First-principles data

HSE06 ΔSCF on r2SCAN+rVV10 geometries gives a surface Al atom (bonded to 5 O, and to F of the adsorbate; 5.5 Å below the adsorbate-free surface's top heavy atom) beside reacted HF (split into F (on Al) and H (on O)) on non-crystalline Al2O3 carrying 7.2 fluorine atoms per nm² of surface (coverage 0.90 per nm²) (remark: its lab check passed, but had no case like this; one small patch, and a learned potential made the glass; the surface is metastable, as it has a lower form; other products may be lower) a core-level Al 2p3/2 binding-energy shift (relative to the substrate's own line) of -0.01 eV.